We ran r²SCAN on the (111) surface plane of orthorhombic CdCuZr in No. 63 and found that its surface energy γ is 1.34 J/m2.